Simulation summary

1. tetragonal Ag₂SrAs₂ (I4/mmm): r²SCAN E_f -0.5 eV/atom
2. tetragonal Mn₃CoO₄ (I-42m): r2SCAN+U E_f -1.8 eV/atom